Simulation summary

thermal ALD of Rh on Rh(111) from RhF6, then CH3OH (doses: 10 Pa for 2 s then 100 Pa for 10 s, with 5 s purges) was studied in a mean-field microkinetic model on rev-vdW-DF2 (worse than guessing on published processes) (remark: this model missed its lab check; saturation is unsure, as dense layers rebuild the surface; no growth of Rh; that may be false, as this functional puts deposition too far uphill; a gap in growth may be false, as a full layer can jam in the model), where its net Rh growth per cycle (200 °C) equals 0.00 atoms/nm².